{"compound": "Cs3RhCl6", "space_group": "C2/m", "method": "r²SCAN + spin-orbit coupling", "hole-band spin splitting [meV]": 0.00, "valence-band spin-splitting coefficient α [eV Å]": 0.00, "conduction-band spin splitting [meV]": 0.00, "conduction band spin splitting parameter αc [eV Å]": 0.00}
{"compound": "Pd₈Sn₂Ti", "space_group": "C2/m", "system": "Sn-119 Mossbauer data", "method": "r2SCAN", "isomer shift (IS) at the Sn site relative to CaSnO₃ or SnO₂ [mm/s]": 1.58, "Sn Mössbauer ΔEQ [mm/s]": -0.88, "electric field gradient Vzz at Sn [×10²¹ V/m²]": 9.59, "Sn quadrupolar asymmetry parameter ηQ": 0.81}
{"compound": "AuIn₃Mg₃Pd₂", "space_group": "P6̄2m", "method": "r2SCAN", "partial DOS of Pd 4d states at EF per eV and Pd atom": 0.12, "partial DOS of Au 5d states at EF per eV and Au atom": 0.038, "partial DOS of In 5s states at EF per eV and In atom": 0.054, "partial DOS of In 5p states at EF per eV and In atom": 0.37}
{"compound": "Ca₂MgO₆Te", "space_group": "C2/m", "method": "r2SCAN", "average Bader volume of Ca [Å³]": 11.8, "average Bader volume of Mg [Å³]": 4.5, "average Bader volume of Te [Å³]": 8.1, "average Bader volume of O [Å³]": 13.5}